First-principles data

Within r²SCAN+rVV10, K₄Li₃Be₃(BF₄)F₁₂ in P4̄3n is found to have a magnetization M of 0.0 μB per atom.